| crystal | system | theory | anharmonic fundamental wavenumber (along this mode alone) [cm-1] | anharmonic first-overtone wavenumber [cm-1] | anharmonic fundamental wavenumber (with D in place of H) [cm-1] | anharmonic H/D wavenumber ratio | anharmonic change of the wavenumber (from the harmonic one) [%] |
|---|---|---|---|---|---|---|---|
| zinc-blende GaAs | vacancy–H complex (V_As–H_i), charge +2, C3v symmetry, local vibrational mode: the highest of 2, mainly a stretch of Ga-H | r2SCAN | 1544 | 2989 | 1119 | 1.379 | -6.0 |